pair of neutral N and Te atoms in vacuum, lowest-energy state found, with respect to the isolated atoms; scalar-relativistic PBE0 (remark: not checked against measurements); interaction energy (1.6 Å apart) -1.233 eV; interaction energy (1.8 Å apart) -2.718 eV
short-circuited NiSi2(001)/AlN(0001)/NiSi2(001) capacitor with a wurtzite film and Ni-terminated electrodes, 8 cation planes thick, fluorite-type NiSi2 strained to fit the film, abrupt single-domain model, planes counted from the interface that the polarization points away from; r2SCAN+rVV10 (remark: not checked against measurements; an electrode reconstructed); density of states at the Fermi level in cation plane 1 0.0045 per eV per cation; density of states at the Fermi level in cation plane 2 0.00056 per eV per cation; density of states at the Fermi level in cation plane 3 5.6e-05 per eV per cation; density of states at the Fermi level in cation plane 4 1.1e-05 per eV per cation; density of states at the Fermi level in cation plane 5 4.6e-05 per eV per cation; density of states at the Fermi level in cation plane 6 0.00041 per eV per cation